Computed values

Q: What does DFT-PBEsol give for zinc-blende TiC?
A: The calculated smallest direct gap is 0.351 eV.

Q: What does PBE+D3(BJ) give for MoNbS4 (space group P-6m2)?
A: The ΔHf is -1.07 eV/atom.

Task: estimate the DFT-PBEsol result for HfTaN₂ (space group P4/mmm).
Answer: crystallographic density Dx 14.70 g/cm3, average nearest-neighbour interatomic distance 2.219 Å, a-axis lattice constant 3.138 Å, c-axis length 4.445 Å and ⟨d⟩ from the Ta site to its 6 NNs 2.220 Å

Task: estimate the DFT-r2SCAN result for AgNbO3 (space group R-3).
Answer: total energy with respect to the Pm3̄m structure -31.57 meV atom⁻¹

Q: What does SCAN give for Pb₂Si₃Ge₅ (space group I4̄m2)?
A: The density of states within about 0.2 eV of the Fermi energy is 0.066 states/eV per atom.

Q: What does Stillinger-Weber (force field) give for an atomically thin sheet of W₂Mo₂S₇Se (+0.5% biaxial strain in its plane)?
A: The strain energy is 0.637 meV atom⁻¹ and the mean in-plane 2D stress (positive = tensile) is 0.704 N/m.

Task: estimate the PBE+D3(BJ) result for CuInI4 (space group P-3m1).
Answer: ΔHf -0.50 eV/atom

Q: What does DFT-PBE give for Sb₂SiWO₈ (space group Pm)?
A: The calculated energy band gap is 1.97 eV.

Q: What does MACE-MPA-0 (machine-learned potential) give for ZrGe₂Si₃N₈ (space group Pm)?
A: The ΔHf is -0.71 eV/atom.

Q: What does PW91 give for B2HfO5 (space group P21/c) (+6.75% shear strain between [001] and [010])?
A: The calculated energy band gap is 4.26 eV.

Q: What does DFT-PBE give for Pt₃NiSi₄ (space group Cmc2₁)?
A: The density of states within about 0.4 eV of the Fermi energy is 0.259 states/eV per atom.

Q: What does B3LYP give for YScInN₃ (space group P3m1)?
A: The calculated smallest direct gap is 3.634 eV.

Q: What does PET-OMAD-S (machine-learned potential) give for TaNbW₂Se₈ (space group Cmmm) (remark: without LO-TO splitting)?
A: The ω_max(Γ) is 315 cm^-1.

Q: What does PBE+D3(BJ) give for AlB3N2P2 (space group P3m1) (-2.4% biaxial strain in the (0001) plane)?
A: The average volume per atom is 10.1 Å3/atom.

Q: What does PBE+D3(BJ) give for FeNbAs₂Cl₂ (space group P6̄m2)?
A: The average volume per atom is 17.9 Å3/atom.

Task: estimate the DFT-PBE result for a sheet of P2Se3 (remark: doubtful: it relaxed to a cell whose proportions differ from the given one's by over 8%).
Answer: hole effective mass mh* harmonically averaged over directions 3.285 m_0